Calculated properties

atomic nitrogen incorporated interstitially just below the (100)-oriented W surface, 1.2 N atoms/nm², most stable site up to 2.15 Å deep | rev-vdW-DF2 (remark: this method missed its lab check on pure metals) | E$_{abs}$(N) vs. NH$_{3}$(g) − 3/2 H$_{2}$(g) (exothermic if < 0) 1.07 eV | energy relative to the N adatom 2.44 eV
α-cristobalite SiO2(101) with 4.9 single silanols per nm², reaction O-Pd(acac)* + HCOOH → O-Pd(O2CH)* + Hacac (co-reactant's ligand exchange; following O-H* + Pd(acac)2 → O-Pd(acac)* + Hacac; the grafted Pd is bonded to one O and one OH of the surface), 1.63 nm² cell | RPBE//r2SCAN+rVV10 (remark: r2SCAN+rVV10 missed its lab check on barriers; other bonds change too) | overall activation energy (maximum energy increase from any state to any later state, including desorption) 1.26 eV
wurtzite ZnO (space group P63mc), C on O's site, charge +3, 1 unpaired electron, C relaxed off the site, like an interstitial beside a vacancy, no free-carrier scattering, 1e20 defects/cm³ | HSE06 (partly with r2SCAN force constants) + T-matrix and Boltzmann transport (remark: the same calculation in r2SCAN missed its lab check on dopants that give free carriers; the defect's scattering is probably a little low; leaves out scattering by the defect's spin or reorientation; the longest shear waves are probably too slow; rough, as an atom is too loosely held to be harmonic) | mean phonon-defect scattering rate τ⁻¹ at a frequency of 0.5 THz 96 ns⁻¹ | mean phonon-defect scattering rate τ⁻¹ at a frequency of 1 THz 40 ns⁻¹
beta-Ga$_{2}$O$_{3}$ (010) (clean surface), surface O atom (bonded to 2 Ga, and to Al of the adsorbate; 0.4 Å above the adsorbate-free surface's top heavy atom) beside reacted AlMe2Cl (split into CH3AlCl (on Ga and O) and CH3 (on Ga)), coverage 0.73 per nm² | r2SCAN ΔSCF on r2SCAN+rVV10 geometries (remark: its lab check passed, but had no case like this; the surface is metastable, as it has a lower form; other products may be lower) | O 1s binding energy (referenced to the vacuum level of the adsorbate-free surface, calibrated to one measured line) 537.79 eV | O 1s core-level shift with respect to the substrate line 1.45 eV | initial-state O 1s chemical shift referenced to the substrate signal 1.34 eV | O 1s final-state shift vs. the substrate line 0.11 eV
wurtzite BeO (space group P63mc), B on Be's site, charge -3, C1 symmetry, local vibrational mode: the only one, mainly a stretch of O-B | r2SCAN (remark: its lab check passed, but had no case like this) | ¹¹B→¹⁰B isotope shift of the harmonic frequency for the defect's B atom 37.8 cm⁻¹ | harmonic isotopic shift on replacing ¹⁶O with ¹⁸O at a site 1.37 Å from the defect's B -25.1 cm⁻¹
alpha-Al2O3 (space group R-3c), Ga on Al's site next to interstitial Cu, charge +3, spin 1, about C1 symmetry, nucleus: O with 1 Cu at 1.92 Å and 4 Al at 1.92 to 2.12 Å, 1.92 Å from the atom with the most spin | PBEsol on HSE06 geometries | ¹⁷O A$_{iso}$ -14.9 MHz | electron–nuclear dipolar coupling constant T for ¹⁷O (A∥ = A$_{iso}$ + 2T) -14.6 MHz | C$_{Q}$(¹⁷O) -3.43 MHz | N↑ − N↓ in the atom's Voronoi cell 0.164 electrons
HfSiO4 (space group I41/amd), N on O's site next to P on Si's site, charge -1, spin 1/2, about C1 symmetry, nucleus: Si with 4 O at 1.61 to 1.63 Å, 3.65 Å from the atom with the most spin | DD-PBE0 on HSE06 geometries (remark: this charge is never the stable one; the isotropic part lacks core polarization) | ²⁹Si Fermi contact term -0.63 MHz | anisotropic ²⁹Si hyperfine constant b (A∥ = a + 2b) -0.94 MHz
threefold-coordinated Si atom bonded to two Ge and one Si close to the interface between a HfO$_{2}$/SiO$_{2}$ bilayer and Si$_{0.75}$Ge$_{0.25}$(001) epitaxially strained to Si, 0.6 Å into the Si0.75Ge0.25 from interface 4, the lower (001) face of Si0.75Ge0.25 against SiO2, total charge 0, reaction: Si-H + H2O → Si-OH + H2 | HSE06 (remark: one path at one site in one model; not checked against measurements) | E$_{IS}$ − [E(neutral passivated site) + E(H$_{2}$O, gas)] 0.44 eV | saddle-point energy measured from the neutral passivated site and a gas-phase H$_{2}$O molecule at infinite separation 2.11 eV | final-state energy minus the summed energies of the separate neutral passivated site and gas-phase H$_{2}$O molecule 0.38 eV
cubic boron nitride, Cu at the B position, charge -1, spin 1/2, about Cs symmetry, nucleus: B with 4 N at 1.51 to 1.59 Å, 2.58 Å from the atom with the most spin, mean of 2 alike, the lower in isotropic coupling's size of 2 such | HSE06 (remark: in a test radical the isotropic part was over 25% off the all-electron value) | a$_{iso}$(¹¹B) -2.94 MHz | A$_{dip}$(¹¹B) (A∥ = A$_{iso}$ + 2A_dip) 1.00 MHz
OH-terminated amorphous HfO$_{2}$ (6.7 OH nm⁻²), surface Hf atom (bonded to 6 O, and to Cl of the adsorbate; 3.2 Å below the adsorbate-free surface's top heavy atom; one of 2 alike) beside reacted WCl6 (split into Cl5W (on Hf and O) and Cl (on Hf)), coverage 0.84 per nm² | HSE06 ΔSCF on r2SCAN+rVV10 geometries (remark: its lab check passed, but had no case like this; one small patch, and a learned potential made the glass; other products may be lower; less sure for a transition metal in a compound) | Hf 4f7/2 core-level shift with respect to the substrate line 0.76 eV
amorphous In-Ga-Zn-O (In:Ga:Zn = 4:1:1), O atom (bonded to 5 In; 3.30 Å from the defect) at interstitial H (charge +1; as a hydroxyl; nearest metals Ga at 2.6 Å, In at 2.6 Å, In at 2.8 Å, In at 3.0 Å and In at 3.3 Å) | r2SCAN (remark: such values missed their lab check; a learned potential made the glass; the structure isn't a minimum in HSE06; includes a lasting rearrangement of the glass) | ¹⁷O quadrupole coupling constant (C_Q) 1.59 MHz | electric-field-gradient (EFG) asymmetry η 0.70
Cu(P(CH3)3)Cp adsorbed on Al-terminated θ-CuAl2(001) precovered with 3.3 (Cp) per nm², 1.83 nm² cell | rev-vdW-DF2 (remark: this method missed its lab check on clean surfaces; the search may have missed a lower arrangement of the layer; it binds differently on the clean surface) | E$_{ads}$ − E$_{ads}$(clean surface), positive if weaker 1.06 eV
4H-SiC(000$\bar{1}$) with one H on each top C atom, after adsorbing 24.4 O per nm², 0.98 nm² cell | r2SCAN+rVV10 (remark: a rebuilt layer, which a real surface needn't reach; on the hexagonally stacked one of this polytype's two terraces; this method missed its lab check on level shifts) | HOMO level of the slab's upper half relative to vacuum -5.56 eV | conduction band minimum of the slab's upper half relative to vacuum -3.40 eV
LuSi (space group Cmcm), interstitial Lu | r2SCAN + transition-state theory with r2SCAN vibrations (remark: this method missed its lab check on diffusion in compounds; its lowest form is Lu on Si's site plus Si interstitial) | log₁₀ of the defect's own diffusivity parallel to c (cm²/s, not multiplied by defect concentration) at 300 °C -14.9
zinc-blende SiGe, Cr at the Si position, an ordered alloy, charge -1, spin 3/2, about C3v symmetry | DD-PBE0 on HSE06 geometries (remark: may be spin-contaminated) | total spin population on the Cr atoms 3.41 electrons | total spin population on the Ge atoms -0.34 electrons | total spin population on the Si atoms -0.07 electrons
the reaction Hf(NH3)CpCl* → Hf(NH2)CpCl* + H* on Hf/N-terminated HfN(100) | rev-vdW-DF2 (remark: the barrier may be too low, as DFT didn't follow the whole path) | stretched N-H bond length in the TS geometry (bond breaking) 1.36 Å | modulus of the imaginary harmonic frequency of the transition structure on a rigid slab 1306 cm⁻¹ | Bader charge on the adsorbate in the transition state (net) -0.63 e | ΔZPE‡ (forward) -0.24 eV
Ti5Si3 (space group P63/mcm), Ar trapped at a vacancy of Ti, the lowest of the inequivalent Ti sites, Ar next to 5 Ti and 3 Si, including the vacancy's formation, Ar taken from Ar gas, removed Ti referred to the pure element | r2SCAN+rVV10 on rescaled r2SCAN geometries (remark: not checked against measurements) | energy of solution ΔE$_{sol}$ (ZPE not included) 6.77 eV | solution energy with zero-point vibrational energy (ZPVE) evaluated at the r2SCAN level 6.80 eV
β-Si3N4(0001) with 6.0 NH2 and 6.0 NH per nm², surface N atom (bonded to 3 H and Si; donating an H bond to N, donating 2 H bonds to O; level with the adsorbate-free surface's top heavy atom) beside reacted trifluoroacetylacetone (enol) (split into C5H4F3O2 (with no bond to the surface) and H (on N)), coverage 0.67 per nm² | r2SCAN ΔSCF on r2SCAN+rVV10 geometries (remark: its lab check passed, but had no case like this; other products may be lower) | N 1s binding energy (referenced to the vacuum level of the adsorbate-free surface, calibrated to one measured line) 404.01 eV | N 1s core-level shift with respect to the substrate line 3.59 eV | initial-state N 1s chemical shift referenced to the substrate signal 2.54 eV | N 1s final-state shift vs. the substrate line 1.05 eV
product-side complex on the gas-phase ligand-exchange pathway from MoBr$_{4}$ + AlI$_{3}$ to MoBr$_{3}$I + AlBrI$_{2}$, triplet | r2SCAN-D4//ωB97X-D3(BJ) (remark: not checked against measurements) | enthalpy relative to the separated reactants at 298 K -68.3 kJ/mol
B1-phase AlN with Fe occupying 4.17% of cation sites, stress-free, one quasi-random Al46Fe2N48 cell | r2SCAN+rVV10 (remark: this method missed its lab check) | total energy relative to the wurtzite structure 305.5 meV per formula unit
wurtzite AlN with Ga on 12.5% of the cation sites and Y on 12.5% of the cation sites, stress-free, one quasi-random Al36Ga6Y6N48 cell, lowest unconstrained path found for polarization reversal in 48 formula units | PBEsol (remark: not checked against measurements) | ferroelectric switching energy barrier 70.2 meV per formula unit
cubic rhodium metal (Rh) (space group Fm$\bar{3}$m), Rh-site Pt impurity at the edge dislocation (b = 1/2⟨110⟩), Burgers vector 1/2⟨110⟩, line along ⟨112⟩, glide plane (111), one defect per 9.3 Å of line | PBEsol (remark: the same calculation in r2SCAN missed its lab check in other metals) | segregation energy to the dislocation, sign chosen so that positive means attraction 0.13 eV
volume diffusion of zirconium in copper | PBEsol (remark: the same calculation in r2SCAN missed its lab check) | energy of substitutional Zr relative to the lowest-energy Zr configuration there 0.00 eV | energy of the Zr_Cu–v_Cu pair above the most favourable Zr configuration there 0.96 eV
aqueous oxidation of the Ge-H bond of GeH2(GeH3)-H (a cluster model of germanium) by peracetic acid with HF, 3 further explicit waters, etchant at 1 mol/L, its parts already together, one-step oxidation | LC-ωPBE-D3(BJ)/SMD//B3LYP-D4 (remark: this method missed its lab check) | reactant-complex free energy at 25 °C, referenced to the free reactants 22.6 kJ/mol | G(TS) − G(separated reactants) at 25 °C for the step that forms Ge–O and H–O, breaks Ge–H and O–O and transfers 2 H 147.9 kJ/mol | ΔG(separated reactants → product complex) at 25 °C -360.1 kJ/mol
transition structure for formation of BHBr$_{2}$ and SiHBrCl$_{2}$ via gas-phase ligand exchange of BBr$_{3}$ with SiH$_{2}$Cl$_{2}$, singlet path | ωB97X-D3(BJ) | distance between the Si and Br atoms of the bond being made 2.56 Å | Mayer bond index for the forming Si-Br bond 0.56
GaS/Ga$_{2}$Te$_{3}$ heterobilayer with polar α-In$_{2}$Se$_{3}$-type Ga$_{2}$Te$_{3}$, 2×2 on √3×√3 cells, rotated by 30°, the polar layer strained to fit, the polar layer's dipole towards GaS, which lies on its fourfold side | HSE06 on r2SCAN+rVV10 geometries (remark: not checked against measurements) | conduction band offset ΔE$_{c}$ (GaS minus polar layer) 0.369 eV | conduction-band minimum (CBM) energy of GaS, with the vacuum level below the polar layer set to zero -4.468 eV
TiSi (space group Pnma), interstitial Li | RPBE on r2SCAN geometries (remark: not checked against measurements) | dissolution energy of Li, referenced to bulk Li 2.68 eV
amorphous In-Ga oxide (In:Ga = 1:5), 108 O atoms, defect-free, quenched sample 3 | r2SCAN with semicore states (remark: such values missed their lab check; a learned potential made the glass) | avg. ¹⁷O QCC magnitude (C_Q, all sites) 5.20 MHz | ⟨abs(C_Q)⟩ of ¹⁷O over the 3 sites with 2 metal–O bonds each 5.63 MHz | ⟨abs(C_Q)⟩ of ¹⁷O over the 97 sites with 3 metal–O bonds each 5.37 MHz | ⟨abs(C_Q)⟩ of ¹⁷O over the 8 sites with 4 metal–O bonds each 3.04 MHz
gaseous Hf(N(CH3)2)3(SiHCl2) | ωB97X-D3(BJ) | μ 5.49 D
2H-tungsten diselenide, Cl at the Se position, 2H polytype, at the measured lattice, charge +1, C3v symmetry, atom: the defect's Cl, with 3 W as neighbours | r2SCAN | largest principal self-force constant with all other atoms frozen 10.3 eV/Å² | self-force constant along the middle principal axis with the rest of the lattice frozen 9.63 eV/Å² | self-force constant along the softest principal axis with the rest of the lattice frozen 9.39 eV/Å²
amorphous In-Ga-Zn-O (In:Ga:Zn = 2:1:1), In atom (bonded to 6 O; 3.76 Å from the defect) at interstitial H (charge -1; as a hydroxyl; nearest metals In at 2.4 Å, Ga at 2.5 Å, In at 2.8 Å, In at 2.8 Å and In at 3.2 Å) | HSE06 on r2SCAN geometries (remark: such values missed their lab check, which had only other elements; a learned potential made the glass; it may ionize in a larger cell; metals trap two of the electrons, and in HSE06 such forms are almost never as stable as charge +1; includes a lasting rearrangement of the glass) | QCC C_Q for In-115 -212 MHz
wurtzite aluminum nitride, vacancy–Li defect pair (V$_{\mathrm{N}}$–Li$_{\mathrm{Al}}$), charge 0, spin 1/2, about Cs symmetry | HSE06 | total spin population on the Al atoms 0.66 electrons | total spin population on the Li atoms 0.08 electrons | total spin population on the N atoms 0.26 electrons